Computed values

missing oxygen atom near the interface of o-Hf0.5Zr0.5O2(100) on a-Al2O3, 5.9 Å into the orthorhombic Hf0.5Zr0.5O2 from interface 1, at a site bonded to 1 Hf + 2 Zr by HISS (remark: one site in one model; the defect moves or rebonds away from this site; the same calculation in HSE06 missed its lab check) → trap energy above the o-Hf0.5Zr0.5O2 valence band maximum, +2/0 transition 5.14 eV
amorphous phase of In-Ga-Zn-O with 1:4:1 cation stoichiometry, Zn atom (bonded to 3 O; to 4 O without the defect; 1.68 Å from the defect) at an O vacancy (charge 0; the missing O was bonded to 2 Ga and 1 Zn; nearest metals Ga at 1.6 Å, Zn at 1.7 Å, Ga at 2.2 Å, Ga at 2.6 Å and In at 3.3 Å) by HSE06 on r2SCAN geometries (remark: such values missed their lab check; a learned potential made the glass; the sign means little, as η is near 1) → C_Q(⁶⁷Zn) 18.2 MHz
the gas-phase dissociative electron attachment e⁻ + ScCl3(PMe3) → ScCl2(PMe3) + Cl⁻ by PBE0-D3(BJ)//ωB97X-D3(BJ) (remark: not checked against measurements) → minimum energy thermochemically required for the reaction at 0 K 1.86 eV
the reaction WF6* → WF5* + F* on Si-terminated tetragonal WSi2(112) precovered with 7.2 H per nm², 1.24 nm² cell by RPBE//rev-vdW-DF2 (remark: the layer rearranges into a higher form than its reference, and a lower one may exist; any barrier to entering the layer is left out; only an estimate, as no saddle converged) → transition-state energy relative to the gas-phase reactant 0.68 eV
interstitial O near the interface of SiO2 on Si0.5Ge0.5(001) strained to Si, 2.4 Å into the amorphous SiO2 from interface 1, bonded to 2 Si at charge 0, bonded to 2 Si at charge -2 by hybrid DFT (HSE06) (remark: one site in one model; the defect moves or rebonds away from this site) → net spin magnetic moment in charge state 0 0.00 Bohr magnetons, shortest bond length of the O atom, to Si, charge state 0 1.614 angstrom, intrinsic atomic orbital (IAO) partial charge of O in charge state 0 -0.93 e
fluorinated β-Ga2O3(010) with 11.6×10¹⁴ F/cm², ligand transfer F* + SiHCl(CH3)2 → Cl* + SiHF(CH3)2, which hands Cl to a top Ga atom (originally bonded to 3 F and 2 O), 1.37 nm² cell by rev-vdW-DF2//r2SCAN+rVV10 (remark: not checked against measurements; the surface is metastable, as it has a lower form) → energy of the most strongly bound state found relative to the separated reactants -1.61 eV
wurtzite AlN with Mg and Zr substituting for 25% and 25% of all cations, respectively, and confined to every second (0001) plane, stress-free, Al24Mg12Zr12N48 cell, single domain by DFT (r2SCAN) (remark: not checked against measurements) → elastic stiffness constant C11 267 GPa, elastic stiffness constant C12 116 GPa, elastic stiffness constant C13 114 GPa, elastic stiffness constant C33 199 GPa, elastic stiffness constant C44 72 GPa
pristine Ir(111), C atom (bonded to 3 H and Si; one of 2 alike) of intact adsorbed SiMe2Cl2, coverage 0.98 per nm² by r2SCAN+rVV10 (remark: at best metastable, as a reacted form is lower) → smallest bond length d(C–H) 1.09 angstrom, maximum C–H bond length 1.10 angstrom, length of the C–Si bond 1.84 angstrom, height relative to the topmost heavy atom of the surface before adsorption 3.6 angstrom
amorphous InGaZnO4 (cooled at 270 K/ps), mean spectrum of 8 random O atoms, defect-free, quenched sample 8, 1 eV broadening, energy scale calibrated to ZnO's measured peak by LAK with a full core hole on r2SCAN geometries (remark: not checked against measurements; a learned potential made the glass) → absolute height of the 1st of 2 peaks in the oxygen K-edge absorption spectrum 0.94 Mb, O K-edge XAS peak cross-section (peak 2 of 2) 0.72 Mb
LiF(100), ligand transfer F* + Hhfac → hfac* + HF, which hands hfac to a top Li atom (originally bonded to 5 F), 1.18 nm² cell by rev-vdW-DF2//r2SCAN+rVV10 (remark: r2SCAN+rVV10 missed its lab check on barriers; a lower path may exist; no saddle was found; the barrier may be largely the molecule's release from another site; the product has a lower form) → ΔE‡ relative to the adsorbed state 1.69 eV
2H-tungsten(IV) selenide, V_Se–N_Se, 2H polytype, at the measured lattice, charge 0, C1 but nearly C3v symmetry, local vibrational mode: the 2nd highest of 3 by DFT (r2SCAN) → harmonic frequency 699 cm⁻¹, harmonic wavenumber after ¹⁴N → ¹⁵N isotopic substitution at the defect N atom 677 cm⁻¹
4H-carborundum, Ge_Si–B_C, 4H polytype, charge +1, spin 1, on the hexagonal site of Si and the quasi-cubic site of C, about C1 symmetry, nucleus: Si with 3 C at 1.88 to 1.89 Å and 1 B at 1.93 Å, 1.93 Å from the atom with the most spin by hybrid DFT (HSE06) (remark: the ground state is unsure; the isotropic part lacks core polarization) → ²⁹Si a_iso 17.6 MHz, b(²⁹Si) (A∥ = a + 2b) 0.39 MHz
O vacancy occupied by a single H atom in amorphous Al-Sn-Zn-O (Al:Sn:Zn = 1:2:4) by hybrid DFT (HSE06) (remark: a learned potential made the glass; not checked against measurements; the RPA puts such levels lower in energy; some of its traps are shallow in r2SCAN, and may ionise in a larger cell; at some sites another trap is over 1 eV lower) → standard deviation of the ε(+1/-1) transition level across defect sites 0.33 eV, standard deviation over sites of the transition level ε(+1/-1), including any exothermic hop at each charge 0.31 eV
amorphous phase of In-Ga-Zn-O with 1:2:1 cation stoichiometry, Zn atom (bonded to 4 O at 1.88 to 2.11 Å), defect-free, quenched sample 8 by DFT (r2SCAN) (remark: such values missed their lab check; a learned potential made the glass; the sign means little, as η is near 1) → C_Q(⁶⁷Zn) 23.8 MHz, asymmetry parameter of the nuclear quadrupole interaction 0.93
HF attack on a Sn(OH)3-OSn(OH)3 cluster representing SnO2 with Sn–O bond rupture in aqueous medium, 6 further explicit waters, etchant at 1 mol/L, a path on which the metal first binds the new group by r2SCAN-D4/SMD//B3LYP-D4 (remark: this method missed its lab check; in ωB97M-V/SMD it lies below a neighboring minimum, so is no barrier from that side; includes the metal's uptake of water; the metal may hold too few waters; forms with a further bridge, which can be much lower, were left out) → ΔG(TS2, 2 H transfers) vs. separated reactants at 25 °C -115.3 kJ/mol
zb-ZnS(110) with 1 ML H2S (one per top Zn), a third of the H2S dissociated to SH + H, etch step *Zn + *SH + HCl(g) → *Zn-Cl + H2S(g) (HCl turning SH into H2S), 1.22 nm² cell by HSE06-D3(BJ)//r2SCAN+rVV10 (remark: not checked against measurements; the reference surface relaxed to a lower form) → adsorption energy before reaction (negative if bound) -0.37 eV, net reaction energy including product desorption, relative to the separated reactants -0.33 eV, energy of reaction at the most favorable site found, from isolated reactants to desorbed products -0.35 eV